First-principles data

compound; space group; case; method; remark; distance from Zn to Si (the 3 nearest Si) [Å]; stretching force constant between Zn and Si (the 3 nearest Si) [eV/Å²]; distance from Zn to Si (the 4th nearest Si) [Å]; stretching force constant between Zn and Si (the 4th nearest Si) [eV/Å²]
diamond cubic Si; No. 227; Zn_Si center, neutral defect with 2 unpaired electrons; PBEsol; rough, as its electronic state depends on the k-points; 2.36; 5.0; 2.38; 5.4